1. C₆H₄O₂NCl in P1̄: r2SCAN+rVV10 effective mass of electrons 2.90 m_0
2. Cs1 Gd1 S4 in P4/nbm: r2SCAN+rVV10 effective mass of electrons 0.72 m_0
3. F13 Hf2 K5 in C2/m: DFT (r2SCAN) effective mass of electrons 0.64 m_0
4. Br1 O1 Tl1 in Pmmn: r2SCAN+rVV10 effective mass of electrons 0.21 m_0